| Crystal | Symmetry | System | lab value | Method | Remark | Result |
|---|---|---|---|---|---|---|
| W3GeSi5 | Fmm2 | ε_[001] = -3%, uniaxial | - | WC | doubtful | mean density of states in a window of roughly ±0.2 eV centred on E_F 0.083 states/eV per atom |
| MnFeAs | P-62m | +2% equibiaxial strain in (0001) | unstrained MnFeAs (Cu2Sb type, P4/nmm): ordered moment 3.6 μB (for Mn, M(II) site, mainly Mn) | LAK | - | mean density of states in a window of roughly ±0.2 eV centred on E_F 0.375 states/eV per atom; spin polarization near the Fermi level 29.04 %; maximum site-projected spin moment 3.438 μB |
| AuZn2 | I4/mmm | +2.25% uniaxial strain along [110] | - | LAK | - | mean density of states in a window of roughly ±0.2 eV centred on E_F 0.245 states/eV per atom; average Fermi velocity 12.72 10⁵ m/s |
| MnFePtPd5 | Pmmm | - | - | DFT-PBE | - | mean density of states in a window of roughly ±0.2 eV centred on E_F 0.754 states/eV per atom; spin polarization near the Fermi level -13.10 %; maximum site-projected spin moment 3.897 μB |
| VRuO4 | Cmmm | - | - | PBEsol+U | - | mean density of states in a window of roughly ±0.2 eV centred on E_F 0.589 states/eV per atom |
| ZrTiS4 | R-3m | - | - | DFT-PBEsol | - | mean density of states in a window of roughly ±0.2 eV centred on E_F 0.409 states/eV per atom |
| PbCuHfO4 | I4mm | on the lattice of BaCuHfO4 | - | DFT-PBEsol | - | mean density of states in a window of roughly ±0.2 eV centred on E_F 0.118 states/eV per atom |
| PtCu3Sn4 | P2/m | under biaxial strain of +2% in the (010) plane, other dimensions fixed | - | vdW-DF-cx | - | mean density of states in a window of roughly ±0.2 eV centred on E_F 0.383 states/eV per atom |
| TiNbAlC | P-6m2 | ε_[0001] = +1%, uniaxial | - | DFT-PBE | - | mean density of states in a window of roughly ±0.2 eV centred on E_F 0.339 states/eV per atom |
| Na6CS | P-6m2 | - | - | DFT-PBEsol | - | mean density of states in a window of roughly ±0.2 eV centred on E_F 0.227 states/eV per atom |
| Hf2ZrRuN4 | Pmmm | +0.8% equibiaxial strain in (001) | - | DFT-r2SCAN | - | mean density of states in a window of roughly ±0.2 eV centred on E_F 0.334 states/eV per atom; E(ε) − E(0) 2.172 meV per atom; average in-plane stress (tensile positive) 4.061 GPa |
| Cd3SeTe2 | P-3m1 | at 3 GPa | - | PW91 | doubtful | mean density of states in a window of roughly ±0.2 eV centred on E_F 0.326 states/eV per atom |